First-principles data

crystal; space group; system; method; remark; result; lab value
PtPdGeSi; Pmc2₁, orthorhombic; (010) surface plane, slab thickness = 12.2 Å; PBEsol; doubtful: the cell's symmetry or starting geometry may have kept it from a lower structure; surface formation energy 1.75 J/m^2; -
zinc-blende SnC; -; (110) surface plane, 9.0 Å film with H-terminated surfaces; LDA; doubtful: it includes the strain energy of another functional's geometry; surface energy referenced to the bulk and molecular H₂ -0.320 J/m^2; -
In₅GaBAlP₈; Pm, monoclinic; -; PBEsol; -; "density 4.369 g/cm^3; mean distance to the closest neighbouring atom 2.330 Å; lattice parameter along the a axis 7.929 Å; lattice parameter b 3.954 Å; lattice parameter c 11.27 Å; lattice parameter β (conventional cell) 90.40 °"; -
Ge₂N₂O; Cmc2₁, orthorhombic; (010) surface plane, slab thickness = 11.7 Å; HSE06; -; calculated lowest direct bandgap 3.043 eV; -
Cu₃Sn; P6₃/mmc, hexagonal; (0001) surface plane, slab thickness = 4.2 Å; MS2; -; D(E) averaged from about 0.2 eV below to about 0.2 eV above EF 0.519 states/eV per atom; -
Cs₂CuF₆; Fm3̄m, cubic; -; PBEsol; -; lattice parameter along the a axis 8.850 Å; a = 8.876 Å (K2PtCl6 type)
HfTiO4; P2/c; (001) surface, 10.2 Å film; PBEsol; doubtful: it includes the strain energy of another functional's geometry; surface formation energy 1.29 J/m^2; -
MgCu₄Sn; F4̄3m, cubic; Bi-for-Sn substitution, 1 out of 4; PBE; -; "lattice parameter along the a axis 7.133 Å; mean dopant–neighbour distance over the 16 closest atoms 3.033 Å; relative change in volume per atom 1.650 %"; -
NiAs-type BiNi; P6₃/mmc, hexagonal; -; PET-OMat-S (machine-learned potential); -; mean atomic volume 19.6 Å³/atom; -
TiH₂; -; film, in (111) orientation,, thickness ≈ 10 Å, F substituted for the outermost H; PBEsol; -; vacuum work function 4.10 eV; -
SnPtS3Se; Pm; sheet, 1 layer; LDA; -; me* 0.49 m0; -
MgZn₃S₂Se₂; P3m1, trigonal; neutral S vacancy (next to 3 Mg and 1 Zn), supercell of 32 atoms; r2SCAN; -; "average nearest-neighbor outward relaxation at the defect site -0.243 Å; greatest distance moved by any host atom 0.609 Å"; -
HfTiGe₂Si₂; C2, monoclinic; -; PBE; -; heat of formation -0.44 eV atom⁻¹; -
CuAg₃Br₄; P4̄3m, cubic; -; PBE; doubtful; static dielectric constant ε0 9.3; -
Mn₂AlB₂ MAB phase; -; Mo-for-Mn substitution, 10% Mo doping; PBEsol; -; "lattice parameter along the a axis 2.891 Å; lattice parameter b 11.05 Å; lattice parameter c 2.848 Å; mean dopant–neighbour distance over the 6 closest atoms 2.220 Å; relative change in volume per atom 2.956 %"; -
InGaAl₂Se₆; P1, triclinic; Ti-for-Al substitution (site 1 of 2), 16.7% Ti doping; PW91; -; "cell spin magnetic moment 0.999 μB; highest spin moment of any atom 0.752 μB"; -